First-principles data

Q: What does r²SCAN give for NaNbSe3 [R-3]?
A: The enthalpy of formation is -0.98 eV atom⁻¹.

Task: estimate the GGA-PBEsol result for CuMg2GaS4 [I-4].
Answer: enthalpy of formation -1.00 eV atom⁻¹

Task: estimate the HSE result for MgAg2SiTe4 [I-4].
Answer: enthalpy of formation -0.39 eV atom⁻¹

Q: What does r²SCAN give for MnCo5Pt2 [I4/mmm]?
A: The enthalpy of formation is -0.18 eV atom⁻¹.

Q: What does r²SCAN give for GdSnS [P4/nmm]?
A: The enthalpy of formation is -1.22 eV atom⁻¹.

Task: estimate the GGA-PBEsol result for Li2RhO2F [P-3m1].
Answer: enthalpy of formation -1.83 eV atom⁻¹

Task: estimate the r2SCAN+D3(BJ) result for V2PtS4Se2 [P3m1].
Answer: enthalpy of formation -0.80 eV atom⁻¹

Q: What does DFT-LDA give for Nb6PtAl [Pm-3]?
A: The enthalpy of formation is -0.32 eV atom⁻¹.

Q: What does PET-OMAD-S (machine-learned potential) give for Cd3MgSe4 [I-42m]?
A: The enthalpy of formation is -0.73 eV atom⁻¹.

Task: estimate the GGA-PBEsol result for TaMo2N3 [Amm2].
Answer: enthalpy of formation -0.77 eV atom⁻¹

Task: estimate the GGA-PBEsol result for Sc2PbSb [R-3m].
Answer: enthalpy of formation -0.65 eV atom⁻¹

Q: What does GGA-PBEsol give for SrPt2Zn3 [P6/mmm]?
A: The enthalpy of formation is -0.59 eV atom⁻¹.

Task: estimate the PET-OMAD-S (machine-learned potential) result for ScYN2 [Pmmn].
Answer: enthalpy of formation -1.94 eV atom⁻¹

Q: What does PET-OMAD-S (machine-learned potential) give for CaSnC4N4S4 [C2]?
A: The enthalpy of formation is -0.14 eV atom⁻¹.

Task: estimate the HSE result for Ti6N2O [P-31m] (remark: doubtful: it includes the strain energy of another functional's geometry).
Answer: enthalpy of formation -1.58 eV atom⁻¹

Task: estimate the r2SCAN+SOC result for Sr2PbSiCl2 [C2/c] (remark: doubtful: it includes the strain energy of another functional's geometry).
Answer: enthalpy of formation -1.43 eV atom⁻¹

Task: estimate the r2SCAN+D3(BJ) result for MgCdZn4S6 [P3m1].
Answer: enthalpy of formation -1.09 eV atom⁻¹

Task: estimate the HSE06+D3(BJ) result for Ta2NbMoS8 [Pmm2].
Answer: enthalpy of formation -1.21 eV atom⁻¹

Task: estimate the r2SCAN+rVV10 result for TaPdSi [P-62m].
Answer: enthalpy of formation -0.56 eV atom⁻¹

Task: estimate the optB88-vdW result for Sr2CuO2I [R-3m].
Answer: enthalpy of formation -2.41 eV atom⁻¹

Task: estimate the OFR2 result for HfNbMo3 [R3m].
Answer: enthalpy of formation -0.11 eV atom⁻¹

Task: estimate the GGA-PBEsol result for LiInAs [P-3m1].
Answer: enthalpy of formation -0.41 eV atom⁻¹

Q: What does r2SCAN+SOC give for Mg4ZnCd3Ga4 [P-43m]?
A: The enthalpy of formation is -0.01 eV atom⁻¹.

Q: What does MS1 give for Y2SbO2 [I4/mmm]?
A: The enthalpy of formation is -2.86 eV atom⁻¹.